- cubic Laves phase YCo2, (111) facet, outermost layer half a plane of Co, subsurface Y: r²SCAN work function 2.6 eV
- pyrite-type CdS2 (space group Pa-3), chlorine dopant on a sulfur site: r²SCAN with HSE06 band edges (remark: further charges may be stable) transition level above valence band (0/-1) 0.58 eV, transition level below conduction band (0/-1) 1.61 eV
- AgCuCdSiSe4 (space group I-4), (103) surface, ending in Se over Si and, on the other side, ending in Ag over Se: r²SCAN mean surface energy 0.38 J/m², mean tensile surface stress averaged over directions 0.5 N/m
- Ga5P3Se3 (space group Pmm2), carbon dopant on a phosphorus site, crystallographic site 1c, frac. coords. [0.5, 0, 0.75]: r²SCAN with HSE06 band edges transition level above valence band (0/-1) 0.08 eV, transition level below conduction band (0/-1) 1.51 eV